Calculated properties

| crystal | space group | method | average sound velocity vm [km s⁻¹] | maximum sound velocity over all directions [km s⁻¹] | minimum sound velocity over all directions [km s⁻¹] | polycrystalline specific acoustic impedance ρv_L [MRayl] | Cahill's glass limit of the phonon thermal conductivity at 300 K [W/mK] |
|---|---|---|---|---|---|---|---|
| ZnAlON | R3m, rhombohedral | r2SCAN | 4.70 | 8.90 | 3.16 | 37.0 | 1.40 |
| RaNiO3 | P63/mmc, hexagonal | r2SCAN | 2.17 | 5.79 | 1.24 | 33.2 | 0.74 |
| Al4GeO8 | P-4m2, tetragonal | r2SCAN | 6.13 | 9.73 | 5.36 | 40.3 | 1.69 |